Calculated properties

compound & space group & functional & remark & net spin moment [μB/atom] \\
\hline
Zr$_2$PrKF$_{12}$ & R$\bar{3}$m & PBE & 4f moments left out & 0.00 \\
Li15Sb2As3 & C2/m & r²SCANh & - & 0.00 \\
UCdF$_6$ & P$\bar{6}$ & r2SCAN & - & 0.00 \\
SiB$_{13}$N & R3m & PBE & - & 0.00 \\
LuRhZn & Pnma & r2SCAN & - & 0.00 \\
Cs2PuCl6 & P-3m1 & r²SCAN+rVV10 & - & 0.44 \\
TaNiTe$_2$ & Pmna & PBE & - & 0.00 \\
hexagonal Na3P & P63/mmc & r2SCAN & - & 0.00 \\
Gd2Co6Ni11 & R-3m & PBE & - & 0.01 \\
ZrTi3H4 & Fm-3m & r2SCAN & - & 0.05 \\
Be$_2$Ir$_2$Hf & I4/mmm & r2SCAN & - & 0.00 \\
P2O5 & P21 & r²SCAN+rVV10 & - & 0.00 \\
Rb7Ni2F11 & I4/mmm & r2SCAN & - & 0.00 \\
Cs2Hg3Te4 & Ibam & PBE & - & 0.00 \\
Mn$_5$Cl$_6$ & P$\bar{3}$1m & r2SCAN & - & 0.45 \\
Re$_2$Gd$_3$B$_{10}$ & P2/m & PBE & - & 0.00 \\